vdW-DF-C09 gives a C40 NbSi2(0001) slab (8.8-Å-thick slab) an electronic density of states near the Fermi level (within about 0.2 eV) of 0.771 states/eV per atom. r2SCAN+rVV10 gives a 2D sheet of HfPtS4 (P2/m) (number of layers: 1) (remark: doubtful: the cell's symmetry or starting geometry may have kept it from a lower structure) a hole eff. mass (directional harmonic avg.) of 0.707 m0. r2SCAN predicts that a film with its surfaces parallel to the (110) planes of RuAl (thickness of about 12 Å, with substitution of the outermost Al by Mg) has an electronic density of states near the Fermi level (within about 0.2 eV) of 0.998 states/eV per atom. MACE-MPA-0 (machine-learned potential) gives ordered W0.5Mo0.5Si2 (C2/m) a polycrystalline shear modulus in the Voigt-Reuss-Hill approximation of 188.1 GPa and a Young's modulus (Voigt–Reuss–Hill average) of 460.6 GPa. Experiment gives bulk Mg3P2 (Ia-3) a band gap of 1.6 eV (approximate value). vdW-DF-cx predicts that a Mg3P2(11-20) slab (P-3m1) (10.3-Å-thick slab) has a theoretical direct band gap of 0.924 eV. Experimentally, PtBi2 (Pa-3) has a = 6.69 Å (α cP12). PBEsol predicts that pyrite-type PtBi2 has a cell length a of 6.722 Å. SevenNet-l3i5 (machine-learned potential) gives a neutral Mo vacancy in WMoSeTe3 (P3m1) (24-atom cell, from the pure elements) (remark: doubtful: it includes the strain energy of another functional's geometry) an energy of formation of 2.46 eV. HSE06 predicts that a half-Heusler YAuSn(110) slab (4.7-Å-thick slab) has a theoretical E_gap of 0.71 eV. PBE+D3(BJ) gives a 2D sheet of ordered In0.5Ga0.5S (R3m) (number of layers: 1) a cleavage energy E_cl of 0.29 J/m2. MACE-MPA-0 (machine-learned potential) gives an Ag3PS4(100) slab (Pmn2_1) (7.5-Å-thick slab) a surface formation energy of 0.23 J/m2. r2SCAN gives HfSnGeSiO8 (P-1) a mean atomic volume of 10.4 Å³/atom. HSE06@PBE predicts that Mg2Zn4S3Te3 (Cm) has a theoretical direct band gap of 1.512 eV.